titanium tin fluoride (TiSnF6) in R-3, #148 / r2SCAN+U / energy of formation -3.1 eV per atom
Mn5O8 in P4332 / r2SCAN+U / energy of formation -1.9 eV per atom
manganese chromium fluoride (MnCrF7) in Cccm, #66 / r2SCAN+U+rVV10 / energy of formation -2.6 eV per atom
Be2(BO3)(OH) in C2 / r2SCAN+rVV10 / energy of formation -2.5 eV per atom
scandium zirconium manganese silicide (ScZrMn2Si2) in P21/c, #14 / r²SCAN / energy of formation -0.7 eV per atom
NaCdAs in P-62m / r²SCAN / energy of formation -0.5 eV per atom
Ir2SiO6 in P-421m / r²SCAN / energy of formation -1.6 eV per atom
ScRuSn2 in P42/mnm / r²SCAN / energy of formation -0.3 eV per atom
strontium indium aluminum oxide (Sr2InAlO5) in P21/c, #14 / r²SCAN / energy of formation -2.8 eV per atom
Ba8Li2Mn2O24Te3W in R3m, #160 / r2SCAN+U / energy of formation -2.5 eV per atom
La2ScNiPt2C4 in Pmm2 / r²SCAN / energy of formation -0.6 eV per atom
scandium iron silicide (Sc4Fe7Si6) in Im-3m, #229 / r²SCAN / energy of formation -0.5 eV per atom